Crystal, Space group, Case, Functional, Remark, Result
alpha-quartz SiO2, #154, "complex formed by Ge incorporated on the Si sublattice and N incorporated on the O sublattice (Ge(Si)–N(O)), charge 0, spin 1/2, about C1 symmetry, nucleus: Si with 3 O at 1.60 to 1.61 Å and 1 N at 1.71 Å, 1.71 Å from the atom with the most spin", r2SCAN on HSE06 geometries, the isotropic part lacks core polarization, isotropic ²⁹Si hyperfine coupling a 40.4 MHz; axial ²⁹Si hyperfine coupling b (A∥ = a + 2b) 0.52 MHz
reaction HF + SiF(OSiH3)3 → SiF2(OSiH3)2 + SiH3(OH) in aqueous solution, -, "undissociated molecules at 1 mol/L in pure water, no explicit solvent", PBE0-D3(BJ)/SMD//B3LYP-D4, checked against only a few measurements; the continuum hydrates HF too weakly, Gibbs energy of reaction at 25 °C -21.8 kJ/mol
amorphous oxide with a metal composition of In:Ga:Zn = 10:1:1, -, "In atom (bonded to 5 O; 3.45 Å from the defect) at an O vacancy holding two H (charge 0; as two H on metals; the missing O was bonded to 3 In; nearest metals In at 1.7 Å, In at 2.3 Å, In at 2.3 Å, In at 3.1 Å and In at 3.6 Å)", HSE06 on r2SCAN geometries, "such values missed their lab check, which had only other elements; a learned potential made the glass", quadrupole coupling C_Q of ¹¹⁵In -268 MHz
bare Mo(110), -, "ordered monolayer of the thiol C10H5F17S (R-SH → RS* + ½ H2, R = 1H,1H,2H,2H-perfluorodecyl), 2.38 molecules per nm², 1 per cell", BEEF-vdW on rev-vdW-DF2 geometries, this kind of calculation missed its lab check; such changes were mostly too negative, change in work function on coating 0.11 eV
NH3 on O-precovered Ru(10-15) (8.9 O/nm²), -, 1.35 nm² cell, rev-vdW-DF2, "the layer rearranges into a higher form than its reference, and a lower one may exist; the search may have missed a lower arrangement of the layer", shortest bond from adsorbate N to surface Ru 2.18 Å; N-H bond length within the adsorbate 1.03 Å
YPtP, #187, r2SCAN structure, DFT (r2SCAN), -, "product ρλ of resistivity and mean free path (constant mean free path, along a) 18.7 ×10⁻¹⁶ Ω m²; product ρλ of resistivity and mean free path (constant mean free path, along c) 16.2 ×10⁻¹⁶ Ω m²; product ρλ of resistivity and mean free path (constant mean free path, from the conductivity's mean over directions) 17.8 ×10⁻¹⁶ Ω m²"
the gas-phase reaction Zn(tBu)Cl → ZnCl + tBu, -, -, PBE0-D3(BJ), -, Zn-C distance to the leaving ligand in the reactant 1.951 Å; total Wiberg-Mayer bond order to the leaving ligand 0.61; relaxed force constant of the bond that breaks 205 N/m; Bader charge on the leaving ligand in the reactant -0.28 e; electronic dissociation energy to unrelaxed fragments 286 kJ/mol
gas-phase dissociative ionization e⁻ + MeCpH → C6H7 (SMILES [CH2]C1=CC=CC1) + H⁺ + 2 e⁻, -, parent molecule: 1-methylcyclopentadiene, ωB97M-V//ωB97X-D3(BJ), -, thermochemical threshold energy at 0 K 16.92 eV
InGaZnO4 in the amorphous phase, -, "O atom (bonded to 4 In; 3.88 Å from the defect) at interstitial H (charge -1; as a hydroxyl; nearest metals Ga at 2.5 Å, In at 2.6 Å, Zn at 2.8 Å, Zn at 2.9 Å and In at 3.1 Å)", DFT (r2SCAN), "not checked against measurements; a learned potential made the glass; it may ionize in a larger cell; metals trap two of the electrons, and in HSE06 such forms are almost never as stable as charge +1; without the cell's charged background, about 0.2 eV higher per unit of positive charge; with the core hole its sign may differ", initial-state O 1s binding-energy shift (relative to its element's mean in the defect-free film) 0.23 eV; initial-state O 1s binding-energy shift (relative to the same atom without the defect) -0.18 eV
splitting of surface-bound Al(CH3CH(CH2)CH3)Br into adsorbed Al(CH3CH(CH2)CH3) and one bromine adatom on an Al3Ti(110) slab terminated by aluminum, -, -, rev-vdW-DF2, this method puts whole depositions too far uphill, reaction energy (each species adsorbed separately) 0.20 eV
"bare, unpassivated (110) NiAl", -, "O atom (bonded to H and C) of intact adsorbed EtCOOH, coverage 1.08 per nm²", PBEsol ΔSCF on r2SCAN+rVV10 geometries, not checked against measurements, "core-level O 1s binding-energy shift (relative to O bonded to H and C in gaseous EtCOOH, after adding the adsorbate-free surface's work function) -1.59 eV"
Mo3Al, #223, "bound Cl–vacancy pair, with the vacancy on the Mo site,, Cl next to 3 Al and 6 Mo, including the vacancy's formation, Cl taken from Cl2 gas, removed Mo referred to the pure element", r2SCAN+rVV10 on rescaled r2SCAN geometries, not checked against measurements, solution energy (without zero-point energy) 3.73 eV; solution energy (with zero-point energy from r2SCAN) 3.75 eV